Simulation summary

Eu₂Ni₂Al₃ [C2/m] | r2SCAN | worst-axis ρ0λ 22.1 ×10⁻¹⁶ Ω m² | spin polarisation of the current -16 %
La₂MgPt₆B [R-3m] | r2SCAN | absorption cross section per unit volume of a small sphere in water from 400 to 700 nm 14 μm²/μm³ | absorption cross section per unit volume of a small sphere in water from 700 to 1350 nm 4.5 μm²/μm³
La₂PtCu [Amm2] | r2SCAN | K0 68 GPa
Fe₂Ni₃Zn [P4/mmm] | r2SCAN | net magnetization 1.22 Bohr magnetons per atom
SrLaRh₄ [F-43m] | r2SCAN | bare conduction-electron plasma energy Ep 4.19 eV | energy of the lowest-lying plasmon 9.53 eV | plasmonic figure of merit −ε′/ε″ at 633 nm 0.71 | solar absorptance of an opaque sample 36 % | luminous transmittance of a 10 nm thick film 31 % | average interband ε₂ between 800 and 2500 nm 50
SrPdNpO₆ [P-31c] | r2SCAN | ⟨q_Bader⟩(Sr) 1.70 e | ⟨q_Bader⟩(Pd) 1.49 e | ⟨q_Bader⟩(Np) 2.78 e | ⟨q_Bader⟩(O) -0.99 e
perovskite KVF₃ | r2SCAN+U | principal EFG component Vzz at the K site 0.00 ×10²¹ V/m² | principal EFG component Vzz at the V site 0.00 ×10²¹ V/m² | principal EFG component Vzz at the F site 6.82 ×10²¹ V/m² | electric field gradient asymmetry η at the fluorine nucleus 0.00
TiFePtAl [F-43m] | r2SCAN | wavelength of the reflectance dip 560 nm | reflectance at the dip minimum 47 %